Calculated properties

crystal, case, functional, remark, "segregation energy at the most stable site, relative to a substitutional site in bulk Ru (negative = favorable segregation) [eV]"
Mn at the (20-21)[1-210] symmetric tilt grain boundary of hcp Ru, one solute atom per 0.72 nm², r2SCAN, this method missed its lab check, -0.41